Calculated properties

DFT-r2SCAN run on Al₄GaV₄ (space group I4/mmm) finished: mean interband ε2 from 800 to 2500 nm = 25
DFT-r2SCAN run on SrIrO4 (space group Pbcm) finished: elastic constant (C44) = 62.5 GPa, elastic constant (C55) = 63.3 GPa, elastic constant (C66) = 32.4 GPa